{"compound": "NaPbIrH₆", "space_group": "F4̄3m, No. 216", "method": "GW (G₀W₀@PBE)", "computed direct gap E_g,dir [eV]": 3.029}